RPBE ΔSCF on r2SCAN+rVV10 geometries run on bare NiSi (010) substrate (Pnma axes, b < a, c), surface Ni atom (bonded to 4 Si, and to C of the adsorbate; level with the adsorbate-free surface's top heavy atom) beside reacted CF2 (split into CF (on Ni and Si) and F (on Si)), coverage 0.89 per nm² (remark: its lab check passed, but had no case like this; the thin slab distorts; the surface is metastable, as it has a lower form; other products may be lower) finished: E_B(Ni 2p3/2) − E_B(substrate Ni 2p3/2) = -0.69 eV